DFT results

*N₂O → *NO + *N on CH₂CHCHCH₂*-precovered Mo(110), 1.8 CH₂CHCHCH₂* nm⁻², 1.12 nm² cell; harmonic transition-state theory on optB88-vdW//rev-vdW-DF2 (remark: the same calculation in rev-vdW-DF2 missed its lab check on clean surfaces' barriers; the layer rearranges into a higher form than its reference, and a lower one may exist; an adsorbed state may be short-lived; it may split as it lands; the layer has a lower arrangement that the search missed); log10 of the forward rate constant in s⁻¹ (200 °C) 8.6; log10 of the forward rate constant in s⁻¹ (300 °C) 9.4; log10 of the forward rate constant in s⁻¹ (400 °C) 9.9
reaction Ru(C2H5)(Cp)* → Ru(C2H5)* + (Cp)* on Ru(10-11); harmonic transition-state theory on rev-vdW-DF2 (remark: this method missed its lab check on barriers; an adsorbate's ring lies on the surface, and has nearly left its metal; the barrier may be too low, as DFT didn't follow the whole path); log10 of the forward rate constant in s⁻¹ (200 °C) 11.1; log10 of the forward rate constant in s⁻¹ (300 °C) 11.4; log10 of the forward rate constant in s⁻¹ (400 °C) 11.6
reaction Hf(HN(CH3)2)(N(CH3)2)2(NH2)(Cp)* → Hf(N(CH3)2)2(NH2)(Cp)* + HN(CH3)2* on Hf/N-terminated HfN(100); harmonic transition-state theory on rev-vdW-DF2 (remark: this method missed its lab check on barriers; only an estimate, as no saddle converged); log10 of the forward rate constant in s⁻¹ (200 °C) 11.4; log10 of the forward rate constant in s⁻¹ (300 °C) 11.9; log10 of the forward rate constant in s⁻¹ (400 °C) 12.2; log10 of the backward rate constant in s⁻¹ (300 °C, per site at unit coverages) 4.4
fragmentation of surface-bound Rh(cyclo[C(CH₂)CHCHCHCH])(chd) into Rh(chd) and cyclo[C(CH₂)CHCHCHCH] adsorbates on rhodium (111), chd: 1,3-cyclohexadiene; harmonic transition-state theory on RPBE//rev-vdW-DF2 (remark: an adsorbate's ring lies on the surface, and has nearly left its metal; no saddle, as the path falls straight to the products); log10 of the forward rate constant in s⁻¹ (200 °C) 11.0; log10 of the forward rate constant in s⁻¹ (300 °C) 11.3; log10 of the forward rate constant in s⁻¹ (400 °C) 11.6